First-principles data

- double perovskite MgLa$_{2}$ZrO$_{6}$(010) surface, 11.5 Å film: HSE mean distance to the nearest neighbour 2.109 Å, distance between the film's outermost nuclei 10.53 Å, shortest distance between two atoms 1.956 Å
- Mg4RhAu2Ag in R-3m, Sn substituting for Mg (next to 3 Ag, 4 Au, 6 Mg and 1 Rh), 1 in 16: r²SCAN (remark: doubtful) substitution energy 0.69 eV
- Cr5Al in P4/mmm, (101) surface, 8.2 Å film: r²SCAN (remark: doubtful) net moment 0.61 μB per atom
- Ag$_{2}$HgSiSe$_{2}$Te$_{2}$ in C2, #5, substitutional Li impurity at the Hg site, 1 in 4: r²SCAN lattice constant a 13.55 Å, lattice constant b 6.076 Å, lattice constant c 6.067 Å, mean distance from the doped site to its 4 nearest neighbours 2.689 Å, change in volume per atom -0.863 %
- hexagonal gadolinium(III) oxide: HSE theoretical widest gap near the Fermi level 5.227 eV, theoretical gap between filled and empty levels 5.227 eV, largest spin moment on one atom 6.850 μB [observed: Gd2O3 (bixbyite, Ia-3): band gap = 5.3 eV]
- Ga$_{3}$Al$_{3}$N$_{2}$P$_{4}$ in Pm, #6: r²SCAN lattice constant a 6.261 Å, lattice constant b 3.618 Å, lattice constant c 8.841 Å
- UOs$_{2}$Si$_{2}$ in Fmmm, #69, substitutional Bi impurity at the Si site, 1 in 16: rVV10 density of states within about 0.4 eV of the Fermi level 0.908 states/eV per atom, spin polarisation near the Fermi level 2.42 %, net spin moment of the cell 0.125 μB, largest spin moment on one atom 1.746 μB
- RbInPo(001) surface in Cmcm, #63, 8.3 Å film: PET-MAD-S 1.6 (machine-learned potential) surface energy 0.35 J/m²
- SnB$_{2}$TiO$_{6}$ in R$\bar{3}$, #148, substitutional Ta impurity at the Ti site, 1 in 4: TM net spin moment of the cell 1 μB, largest spin moment on one atom 0.509 μB
- NbGaF6 in P312, neutral F vacancy, 24-atom cell: HSE (remark: doubtful) theoretical widest gap near the Fermi level 3.072 eV
- Ca$_{4}$La$_{2}$As$_{3}$O$_{2}$(101) surface in I4/mmm, #139, 4.4 Å film: HSE theoretical band gap 0.00 eV
- GeScGaTe$_{4}$ in I$\bar{4}$, #82: GGA-PBEsol density 5.007 g/cm³, mean distance to the nearest neighbour 2.695 Å, lattice constant a 6.208 Å, lattice constant c 12.01 Å, mean distance from Sc to its 4 nearest neighbours 2.784 Å, mean distance from Ga to its 4 nearest neighbours 2.646 Å
- Pt$_{5}$Cu$_{2}$Ga(100) surface in Pbam, #55, 13.4 Å film: r2SCAN+SOC work function 4.90 eV
- Sr₂ScRuO₆ in R3̄, nitrogen substituting for oxygen (N(O)), 1/18 substitution: PBEsol+DMFT (remark: not the ground state) largest lasting moment of a d shell in the paramagnet 2.379 μB, largest instantaneous moment of a d shell 2.688 μB
- V$_{2}$MoCo in Fm$\bar{3}$m, #225, neutral Mo vacancy, 32-atom cell, from the pure elements: MACE-MPA-0 (machine-learned potential) defect formation energy 2.02 eV
- Fr4RbBr5 in Immm: r²SCAN volume 50.0 Å³ per atom
- G-phase MnAl$_{12}$, substitutional Cr impurity at the Mn site, 1 in 4: MS-B86bl density of states within about 0.4 eV of the Fermi level 0.298 states/eV per atom
- GaAlO$_{3}$ in Cm, #8, substitutional N impurity at the O site (site 1 of 9), 1 in 27: GGA-PBEsol substitution energy 4.66 eV
- Gd2S3-type yttrium(III) oxide(001) surface in Pnma, #62, 12.8 Å film: HSEsol theoretical band gap 3.91 eV [observed: bulk Y2O3 (Ia-3): band gap = 5.6 eV (approximate)]
- MgLaCu$_{2}$Ga$_{2}$ in P$\bar{3}$m1, #164: BLYP (remark: doubtful: it includes the strain energy of another functional's geometry) energy of formation -0.35 eV per atom
- Sc$_{5}$SiSe$_{4}$, (100)-oriented film, about 9 Å thick ({310} on the underlying cubic axes), with S for the outermost Se: HSE (remark: doubtful) work function 2.85 eV
- CaCu$_{4}$In in F$\bar{4}$3m, #216, neutral In vacancy, 24-atom cell: r²SCAN mean outward shift of the defect site's first shell of neighbours 0.015 Å, largest shift of a host atom 0.263 Å
- Ba$_{2}$N$_{2}$At(010) surface in C2/c, #15, 6.6 Å film: r²SCAN density of states within about 0.2 eV of the Fermi level 0.280 states/eV per atom
- La$_{4}$SnSb$_{2}$ in I$\bar{4}$2d, #122, neutral Sn antisite on the Sb site, 28-atom cell: HSE density of states within about 0.4 eV of the Fermi level 0.750 states/eV per atom